We ran rev-vdW-DF2 on r2SCAN+rVV10 geometries on the reaction B-N + HF → B-F + H-N of one molecule with one B-N bond in amorphous SiBCN with 8% H (modelled as Si28B24N54C8H10) (at one 1.46 Å bond picked as typical, with the attacked B bonded to 3 N, and the leaving N to 1 B and 2 Si at angles of 81° and 83° to the bond) (remark: the same calculation in r2SCAN+rVV10 missed its lab check on reaction energies; the glass is a bond-switching model; other bonds change too; this glass's gap and easiest reactions may be those of defects) and found that its ΔrE relative to the infinitely separated molecule and glass, negative if exoergic is -1.06 eV.
We ran r2SCAN ΔSCF on the mean line of the regular Ti atoms inside the electrode in a stack of monoclinic ZrO2(010) between TiN(001) electrodes (remark: one small model of the interface; the stack has a lower, rebuilt form) and found that its Ti 2p3/2 XPS peak position in binding energy (EF = 0, calibrated to one measured peak) is 455.12 eV.
When the gas-phase ion-pair formation e⁻ + SiH2(NMe3) → SiH2⁻ + NMe3⁺ + e⁻ is calculated with ωB97M-V//ωB97X-D3(BJ) (remark: not checked against measurements), the thermochemical onset at 0 K is 8.11 eV.
We ran DFT-PBEsol on a vacancy of W in W in Im-3m (in the lowest form on its migration path) (remark: this method missed its lab check) and found that its triply degenerate eigenvalue of the elastic dipole tensor (> 0 for dilatation of the crystal) is -11.1 eV.
When the gas-phase dissociative electron attachment e⁻ + Mo(NtBu)2Me → Mo(NtBu)Me⁻ + NtBu is calculated with PBE0-D3(BJ)//ωB97X-D3(BJ) (remark: not checked against measurements), the thermochemical onset at 0 K is 3.96 eV.
We ran DFT-PBEsol on Sc4Rh7Ge6 in Im-3m (r2SCAN-relaxed structure) and found that its ρ₀λ product (constant mean free path approximation) is 20.1 ×10⁻¹⁶ Ω m².
When Mo(C6H6)2 adsorbed on a full inhibitor layer of bis(dimethylamino)dimethylsilane (bound by SiMe2(NMe2)2 + H* → SiC4H12N* + C2H7N; 1.8 per nm²), less one molecule per cell, on amorphous Al2O3 with 7.2 OH per nm² (1.11 nm² cell) is calculated with rev-vdW-DF2//r2SCAN+rVV10 (remark: not checked against measurements; a structure isn't fully relaxed; one patch of a glass that a learned potential made; the slab has a lower form), the non-dissociative adsorption energy (negative if bound) is -0.91 eV.
When thermal ALD of NiSi2 on Si-terminated NiSi2(111) from NiCp(NO), then SiH2I2 (doses: 10 Pa for 2 s then 100 Pa for 10 s, with 5 s purges) is calculated with a mean-field microkinetic model on rev-vdW-DF2 (worse than guessing on published processes) (remark: this model missed its lab check; growth from the precursor alone may be false; the model has no sink for the precursor's carbon, so any that stays limits growth; some by-products' volatility is assumed; saturation is unsure, as dense layers rebuild the surface; no growth of NiSi2, with solid Si3N4 favoured; that may be false, as this functional puts deposition too far uphill), the net Ni loading per cycle at T = 100 °C is 0.00 atoms/nm² and the net Si loading per cycle at T = 100 °C is 0.00 atoms/nm².
We ran DFT-HSE06 on ScNi2Si2 in I4/mmm (r2SCAN structure) and found that its average Fermi velocity is 6.50 ×10⁵ m/s.
We ran ωB97M-V//r2SCAN+rVV10 on RuCpEt(CO)2 adsorbed on amorphous Si2N2O with 1.7 NH2, 3.4 OH and 3.4 NH per nm² (not dissociated, surface concentration 0.85E14 cm-2) (remark: not checked against measurements; one small patch, and a learned potential made the glass; the surface is metastable, as it has a lower form) and found that its binding energy to the surface (negative if bound) is -0.91 eV.
When the Cu interstitial (Cu(i)) in cubic CdS in F-43m (at the chemical-potential limit giving the lowest formation energy, Δμ(Cu) = 0 eV (elemental reference)) is calculated with r2SCAN with HSE06 band edges (remark: a lower state may be missing; not checked against measurements), the defect formation energy ΔHD,q (q = +1, EF = EV) is -0.52 eV and the formation energy (EF = Eg/2) is 0.54 eV.
When the gas-phase reaction Bi(OiPr)3 + NH3 → Bi(NH2)(OiPr)2 + iPrOH is calculated with transition-state theory on CCSD(T)//PBE0-D3(BJ) (remark: not checked against measurements; the barrier from the reactants' complex may be much higher), the log10 of the pseudo-first-order rate coefficient (s⁻¹) at 200 °C under 100 Pa of the co-reactant is -2.8, the log10 of the pseudo-first-order rate coefficient (s⁻¹) at 300 °C under 100 Pa of the co-reactant is -1.8 and the log10 of the pseudo-first-order rate coefficient (s⁻¹) at 400 °C under 100 Pa of the co-reactant is -1.1.
When wurtzite ZnO with Mg on 16.7% of the cation sites ((0001) film at -2% biaxial strain, one quasi-random Zn40Mg8O48 cell, single domain) is calculated with DFT-r2SCAN (remark: not checked against measurements), the C11 is 214 GPa, the C12 is 133 GPa, the C13 is 117 GPa, the C33 is 253 GPa and the C44 is 35 GPa.
When a Zn atom (bonded to 4 O at 1.91 to 2.07 Å) in amorphous In-Ga-Zn-O (In:Ga:Zn = 3:1:2) (quenched, defect-free, sample ID 2) is calculated with HSE06 on r2SCAN geometries (remark: such values missed their lab check; a learned potential made the glass), the ⁶⁷Zn quadrupolar coupling constant C_Q is -27.7 MHz.
We ran r2SCAN+rVV10 on a free-standing (101) film of 8 cation layers cut from polar orthorhombic (Pca21) HfO2 (polar axis c, in-plane lattice relaxed, with areas as cut, bare, faces named by its polarization as cut) (remark: this method missed its lab check; the film left that phase as it relaxed, and what it became depends on the search) and found that its deviation of the cation interplanar spacing d_7,8 from its bulk value (planes indexed from the surface with positive polarization charge) is -1.5 %.
When the reaction NH* + O* → OH* + N* on Mo(321) is calculated with harmonic transition-state theory on rev-vdW-DF2 (remark: this method missed its lab check on barriers), the lg(kf/s⁻¹) at 200 °C, site-normalised, unit coverages is 4.6, the lg(kf/s⁻¹) at 300 °C, site-normalised, unit coverages is 6.0, the lg(kf/s⁻¹) at 400 °C, site-normalised, unit coverages is 7.1 and the log10 of the reverse rate constant in s⁻¹ at 300 °C, per site at unit coverages is 10.3.
We ran PBE0-D3(BJ)//ωB97X-D3(BJ) on the gas-phase dissociation AuMe(CNMe) → AuMe + CNMe (CNMe: methyl isocyanide) (remark: not checked against measurements) and found that its ΔE_diss(0 K) is 1.93 eV.
We ran r2SCAN+rVV10 on the reaction PhCOOH → C7H5O2* + H* (by O-H scission, opening one of the surface's Si-N bonds; PhCOOH = benzoic acid) on amorphous Si3N4 with 4.3 NH2 and 4.3 NH per nm² (1.16 nm² cell) (remark: not checked against measurements; its edge-sharing tetrahedra may be unusually reactive; one patch of a glass that a learned potential made; the slab has a lower form) and found that its reaction energy with the products still adsorbed, referenced to the separated reactants is -1.40 eV.
When an O atom (bonded to Ru, and to Ru of the surface; one of 2 alike) of intact adsorbed RuO4 on Ru(0001), with a full layer of H in fcc hollows (coverage 0.99 per nm²) is calculated with r2SCAN on r2SCAN+rVV10 geometries (remark: at best metastable, as a reacted form is lower), the ground-state Bader charge of O is -0.75 e, the net Bader charge of the core-ionized oxygen atom, core-hole charge included is -0.59 e and the change in adsorbate Bader electron population from the ground state to the core-hole state (overestimates electron transfer) is 0.86.
We ran r2SCAN+rVV10 on a suspended 8-cation-layer-thick TiO2 membrane cut parallel to the (100) plane of anatase (I41/amd) (2×1 slab model with a 72 Å² cross section, 7 H2O added to each of its two faces) (remark: not checked against measurements) and found that its average metal–oxygen bond distance for surface O bonded to 2 cations is 1.86 angstrom, its average Bader charge of surface O_2c is -1.11 e, its average metal–oxygen bond distance for surface O bonded to 3 cations is 1.96 angstrom, its average Bader charge of surface O_3c is -1.19 e, its mean metal–ligand bond length of surface OH species attached to 1 metal centre is 1.94 angstrom and its mean net Bader charge of OH attached to 1 cation at the surface is -0.63 e.
We ran r2SCAN with semicore states on an O atom (bonded to 1 In, 1 Ga and 1 Zn at 1.86 to 2.15 Å) in amorphous In-Ga-Zn oxide (In:Ga:Zn = 1:2:1) (defect-free, quenched sample 2) (remark: such values missed their lab check; a learned potential made the glass) and found that its ¹⁷O quadrupolar coupling constant C_Q is 4.93 MHz.
We ran r2SCAN (VASP) on Ge on Si's site at the I3 (T2) stacking fault on (0001) in Si in P63/mmc (charge 0) and found that its relaxation volume far from the fault is 2.1 Å^3.
We ran transition-state theory on optB88-vdW//r2SCAN+rVV10 on the reaction O-H* + Ru(acac)2(CO)2 → O-Ru(acac)(CO)2* + Hacac (Ru(acac)2(CO)2 = bis(acetylacetonato)dicarbonylruthenium) at a full inhibitor layer of bis(dimethylamino)dimethylsilane (bound by SiMe2(NMe2)2 + H* → SiC4H12N* + C2H7N; 0.7 per nm²) on methylated amorphous SiO2 (a model of SiOCH), with 2.8 Si-CH3 and 1.4 OH per nm² (1.45 nm² cell, gas at 10 Pa) (remark: not checked against measurements; from a constrained structure, not a true saddle; one patch of a glass that a learned potential made; the slab may have a lower form; with estimated vibrations) and found that its log10(net TOF / s⁻¹) at 150 °C, without competing reactions is -13.1, its log10(net TOF / s⁻¹) at 250 °C, without competing reactions is -10.1 and its log10(net TOF / s⁻¹) at 350 °C, without competing reactions is -8.1.
We ran HSE06 on r2SCAN geometries on an O atom (bonded to 1 In and 2 Ga at 1.81 to 2.20 Å) in underdense amorphous InGaZnO4 of density 5.24 g/cm³ (quenched, defect-free, sample ID 3) (remark: such values missed their lab check; a learned potential made the glass; the sign means little, as η is near 1) and found that its ¹⁷O quadrupolar coupling constant C_Q is 4.98 MHz.